{"compound": "bare NiAl(110) surface", "system": "surface Al atom (bonded to 6 Ni and 2 Al, and to 2 F of the adsorbate; 0.2 Å above the adsorbate-free surface's top heavy atom) beside reacted XeF2 (split into Xe (with no bond to the surface) and 2 × F (on Al)), coverage 1.08 per nm²", "method": "r2SCAN ΔSCF on r2SCAN+rVV10 geometries", "remark": "its lab check passed, but had no case like this; its calibration, in a metal, may not carry over; other products may be lower", "Al 2p3/2 core-level binding energy relative to EF (calibrated against one experimental peak) [eV]": 73.62}
{"compound": "bare α-Al2O3(0001)", "method": "HSE06 ΔSCF on r2SCAN+rVV10 geometries", "remark": "its calibration, in a metal, may not carry over", "interior Al 2p3/2 XPS peak position (ca. 3 Å deep) on a vacuum-referenced binding-energy scale calibrated with one measured line [eV]": 78.57}
{"compound": "bare AlN(10-10)", "system": "surface Al atom (bonded to 3 N, and to N of the adsorbate; level with the adsorbate-free surface's top heavy atom) beside intact adsorbed HNMe2, coverage 1.08 per nm²", "method": "r2SCAN ΔSCF on r2SCAN+rVV10 geometries", "remark": "its lab check passed, but had no case like this; its calibration, in a metal, may not carry over", "BE(Al 2p3/2) relative to E_vac of the surface prior to adsorption (single-line experimental calibration) [eV]": 77.77}
{"compound": "bare RuAl(110) surface", "system": "surface Al atom (bonded to 6 Ru and 3 Al, and to Ti of the adsorbate; level with the adsorbate-free surface's top heavy atom) beside intact adsorbed Ti(NMe2)4, coverage 1.00 per nm²", "method": "PBEsol ΔSCF on r2SCAN+rVV10 geometries", "remark": "its lab check passed, but had no case like this; its calibration, in a metal, may not carry over", "Al 2p3/2 core-level binding energy relative to EF (calibrated against one experimental peak) [eV]": 72.01}
{"compound": "α-cristobalite SiO2(101) with 4.9 single silanols per nm²", "system": "Al atom (in C2H6Al; bonded to 2 C, and to 2 O of the surface) of the adsorbed product of the step O-SiMe3* + AlMe3 → O-AlMe2* + SiMe4 (earlier: SiMe3(NMe2) binds at O-H and loses NMe2 as HNMe2), coverage 0.61 per nm²", "method": "r2SCAN ΔSCF on r2SCAN+rVV10 geometries", "remark": "its lab check passed, but had no case like this; its calibration, in a metal, may not carry over; the product may have lower forms", "BE(Al 2p3/2) relative to E_vac of the surface prior to adsorption (single-line experimental calibration) [eV]": 79.08}